formula & space group & system & theory & result \\
\hline
PdBaTeO$_6$ & P312, no. 149 & - & DFT-r2SCAN & u$_{rms}$ of Ba along c at 298 K 0.076 Å; root mean square atomic displacement (Ba, ⊥ c, 298 K) 0.099 Å; u$_{rms}$ of Pd along c at 298 K 0.077 Å; root mean square atomic displacement (Pd, ⊥ c, 298 K) 0.062 Å; u$_{rms}$ of Te along c at 298 K 0.076 Å; root mean square atomic displacement (Te, ⊥ c, 298 K) 0.063 Å \\
barium monouranate & Pbcm, no. 57 & T = 300 K & DFT-r2SCAN & intragrain lattice thermal conductivity along a for a grain size of 100 nm 1.6 W/(m K); lattice thermal conductivity κ$_L$ of an individual 100 nm crystallite along the b axis 2.4 W/(m K); lattice contribution to the thermal conductivity along c within one grain of size 100 nm 2.7 W/(m K) \\
ScCuBaS$_3$ & Cmcm, no. 63 & T = 300 K & DFT-r2SCAN & phonon frequency below which 50% of the heat is carried for a grain size of 100 nm 77 cm-1; phonon frequency below which 90% of the heat is carried for a grain size of 100 nm 194 cm-1 \\
TaAg$_3$Se$_3$S & R3m, no. 160 & - & r2SCAN+rVV10 & vibrational Helmholtz free energy at 50 K 25 meV atom⁻¹; vibrational Helmholtz free energy at 100 K 18 meV atom⁻¹; vibrational Helmholtz free energy at 200 K -8 meV atom⁻¹; vibrational Helmholtz free energy at 298 K -46 meV atom⁻¹; vibrational Helmholtz free energy at 600 K -204 meV atom⁻¹; vibrational Helmholtz free energy at 1000 K -473 meV atom⁻¹ \\